Computed values

Na2CdS2 [P3m1]
functional: r²SCAN
formation energy: -1.08 eV/atom

Sr2AlSbO6 [I4/m]
functional: SCAN0
calculated smallest direct gap: 5.599 eV

CdHg4SSeTe3 [Cm]
functional: r²SCAN
formation energy: -0.30 eV/atom

Pb2CdSnSe4 [P2/m]
functional: GGA-PBEsol
shear modulus (Hill average): 25.19 GPa
Young's modulus (Hill average): 65.90 GPa
Poisson's ratio (Hill average): 0.308
longitudinal speed of sound in a polycrystal: 3.458 km/s
transverse speed of sound in a polycrystal: 1.822 km/s
elastic Debye temperature: 203.9 K